DFT results

Q: What does PBEsol give for GeSi5N8 (R-3m) (-2% biaxial strain in the (0001) plane)?
A: The theoretical minimum vertical band gap is 2.550 eV.

Q: What does rev-vdW-DF2 give for cubic InN (#216)?
A: The transverse elastic wave velocity in the polycrystal is 2.795 km/s and the θ_D^el is 368.3 K.
As measured, InN (wurtzite, P63mc) has a Debye temperature of 660 K (calorimetric, calorimetry).

Task: estimate the SevenNet-l3i5 (machine-learned potential) result for SiGe (P3m1).
Answer: K_0 78 GPa

Task: estimate the PET-OMAD-S (machine-learned potential) result for rhombohedral Li₂NbO₆Ta (#146) ((0001) in-plane biaxial strain of +3.6%).
Answer: strain energy 16.48 meV/atom and average of the two in-plane principal stresses (tension taken as positive) 6.503 GPa

Task: estimate the PBE result for orthorhombic BiO₆Pb₂Ta (#38).
Answer: mean atomic volume 18.1 Å^3/atom

Task: estimate the PBE result for orthorhombic AgGeLiO₃ (#25).
Answer: hole effective mass m_h* harmonically averaged over directions 1.103 m₀

Task: estimate the SevenNet-0 (machine-learned potential) result for InGaAl2O6 (R3).
Answer: K_0 184 GPa

Q: What does LDA give for rhombohedral CuNbO₃ (#167) (uniaxial strain ∥ [11̄00]: -3.6%) (remark: doubtful: the gap is so narrow that the bands may be inverted)?
A: The hole effective mass m_h* harmonically averaged over directions is 1.626 m₀.

Task: estimate the PBEsol result for orthorhombic Mo₂NiW (#35) (uniaxial strain ∥ [100]: -0.8%).
Answer: first-shell Ni bond distance (max.) 3.193 Å and average lateral strain 0.324 %

Task: estimate the r2SCAN result for rhombohedral C₂N₃Nb₄Zr (#166) (remark: doubtful: it includes the strain energy of another functional's geometry).
Answer: ΔE_f -1.06 eV/atom

Q: What does r2SCAN+rVV10 give for RuNi3Ge3Si (Pm) (remark: doubtful: it includes the strain energy of another functional's geometry)?
A: The ΔE_f is -0.35 eV/atom.

Task: estimate the SevenNet-l3i5 (machine-learned potential) result for hexagonal-diamond Ge ((0001) in-plane biaxial strain of +3.6%, no out-of-plane cell relaxation).
Answer: strain energy 22.12 meV/atom and average of the two in-plane principal stresses (tension taken as positive) 3.785 GPa

Q: What does MACE-MPA-0 (machine-learned potential) give for SiGeO4 (P21/c)?
A: The ΔE_f is -2.27 eV/atom.

Q: What does LDA give for a sheet of HfSn₂Te₈Zr?
A: The near-Fermi-level density of states (DOS, window half-width ≈ 0.2 eV) is 0.353 states/eV per atom.

Task: estimate the PET-OMat-S (machine-learned potential) result for CoNi3Ge2Si2 (Pm) (+1.5% biaxial strain in the (001) plane).
Answer: mean atomic volume 12.9 Å^3/atom

Task: estimate the PBE result for scheelite GeHfO₄ (uniaxial strain ∥ [110]: +2.25%, transverse dimensions constant).
Answer: strain energy 6.141 meV/atom and applied uniaxial stress (σ > 0 for tension) 8.066 GPa

Q: What does r2SCAN give for monoclinic Cu₂InO₄Sc (#12) (uniaxial strain ∥ [001]: +1.5%)?
A: The strain energy is 1.233 meV/atom and the applied uniaxial stress (σ > 0 for tension) is 2.186 GPa.

Task: estimate the PBE result for tetragonal MgNaSb (#129) ((001) in-plane biaxial strain of -3.6%, no out-of-plane cell relaxation).
Answer: lowest zone-center optical phonon frequency (negative if imaginary) 74.93 cm^-1

Q: What does PBEsol give for orthorhombic C₅Si₄Sn (#44) ((001) in-plane biaxial strain of +0.5%)?
A: The lowest zone-center optical phonon frequency (negative if imaginary) is 152.1 cm^-1.

Q: What does LDA give for rhombohedral AlInP₂ (#160) (cell parameters taken from GaAlP₂)?
A: The hole effective mass m_h* harmonically averaged over directions is 0.284 m₀.

Task: estimate the PBEsol result for LiO (P-62m) (remark: doubtful).
Answer: electron effective mass m* 0.78 m₀

Task: estimate the HSEsol result for hexagonal BeSiZr (#194) ((112̄0) in-plane biaxial strain of -3%).
Answer: theoretical energy gap 0.00 eV

Task: estimate the LDA result for monoclinic Hf₄O₁₀Sn (#12) (remark: doubtful).
Answer: electron effective mass m* 2.20 m₀

Task: estimate the PET-OMat-S+D3(BJ) (machine-learned potential) result for tetragonal Al₅As₂P₃ (#119).
Answer: mean atomic volume 21.2 Å^3/atom